DFT results

Within r2SCAN ΔSCF on r2SCAN+rVV10 geometries, an Al atom (in C2H6Al; bonded to 2 C, and to 2 O of the surface) of the adsorbed product of the step O-SiMe3* + Al2Me6 → O-Al2Me5* + SiMe4 (earlier: SiMe3(NMe2) binds at O-H and loses NMe2 as HNMe2) on hydroxylated α-Al<sub>2</sub>O<sub>3</sub>(0001) (15.3 bridging OH/nm²) (θ = 0.73 nm⁻²) (remark: its lab check passed, but had no case like this; the product may have lower forms) is found to have an Al 2p3/2 BE shift from the substrate signal of -0.12 eV, a ΔBE_initial(Al 2p3/2) vs. substrate peak of -0.19 eV and a final-state term of ΔE<sub>B</sub>(Al 2p3/2) relative to the substrate peak of 0.07 eV.